[scalar-relativistic LDA] an isolated pair of neutral Br and In atoms, lowest electronic state found, relative to the separate atoms (remark: not checked against measurements): interaction potential at an internuclear distance of 2.2 Å = -4.098 eV